Calculated properties

We ran rev-vdW-DF2 on the gallium bromide GaBr2 (space group C2/m) (at a pressure of 6 GPa) and found that its computed smallest valence-to-conduction band gap at the same k-point is 2.251 eV.

We ran r²SCAN on intermetallic Ru5Co3 (space group Im-3m) (remark: doubtful) and found that its total magnetic moment per atom is 1.80 μB/atom.

We ran HSE06 on the thallium iron chloride TlFeCl6 (space group R-3) and found that its total magnetic moment per atom is 0.62 μB/atom.

When C6FI2N3O6 (space group C2) (at a pressure of 2 GPa) is calculated with r2SCAN+D4, the computed smallest valence-to-conduction band gap at the same k-point is 2.010 eV.